r2SCAN meta-GGA gives ScRh6Ga5 [Cmmm] an avg. Bader vol. (Sc) of 9.1 Å3, an avg. Bader vol. (Rh) of 16.9 Å3 and an avg. Bader vol. (Ga) of 11.3 Å3.

r2SCAN + SOC gives Rb3VS4 [Pnma] a VB spin splitting of 0.00 meV, a valence-band spin-splitting coefficient α of 0.00 eV Å, a conduction band spin-splitting energy of 0.00 meV and a spin-splitting coefficient α for conduction electrons of 0.00 eV Å.

r2SCAN meta-GGA predicts that Y3Rh4Ge4 [No. 71] has a N_4d(EF) of Y in states/(eV·Y atom) of 0.50, a N_4d(EF) of Rh in states/(eV·Rh atom) of 0.39, a N_4s(EF) of Ge in states/(eV·Ge atom) of 0.027 and a N_4p(EF) of Ge in states/(eV·Ge atom) of 0.35.

r2SCAN meta-GGA gives TiFe2Zn [No. 123] a volume of 13.0 Å3/atom.

r2SCAN meta-GGA predicts that TaWMo2 [No. 123] has a CIELAB lightness L* of 78, an a* of 4, a yellowness (b*) of 0.00 and a C* (CIELAB color) of 4.

r2SCAN meta-GGA predicts that breathing pyrochlore CuInCr4Se8 has an elastic shear modulus of 33.5 GPa, a modulus of elasticity of 87.5 GPa, a Poisson ratio (ν) of 0.31, a ρ of 5.62 g cm⁻³, a bulk modulus of 75.5 GPa and a universal anisotropy index A^U of 0.31.

r2SCAN meta-GGA predicts that ScPt5Al2 [No. 139] has an elastic stiffness C11 of 304 GPa, an elastic stiffness C12 of 166 GPa, an elastic stiffness C13 of 167 GPa, an elastic stiffness C33 of 284 GPa, an elastic stiffness C44 of 107 GPa and an elastic stiffness C66 of 116 GPa.

r2SCAN meta-GGA gives La2Pt3AlSn4 [No. 115] an interband imaginary permittivity ε″ at 3 eV of 13 and an interband imaginary permittivity ε″ at 5 eV of 7.7.